Simulation summary

| compound | theory | interface dipole Δ [eV] |
|---|---|---|
| SiGe(110) on a CuAlSe₂(110) substrate | r²SCAN+rVV10 | 0.23 |